DFT results

Formula; System; Method; Bond length averaged over the stretching bonds [Å]
α-cristobalite SiO2(101) with 4.9 single silanols per nm²; band of the O-H stretch of hydrogen-bonded OH bonded to Hf and Si (one mode per cell) at the reacting site before the step O-HfCl3* + O → O-HfOCl2* + Cl (earlier: HfCl4 binds at O-H and loses Cl as HCl), 1.6 nm² cell; rev-vdW-DF2; 0.990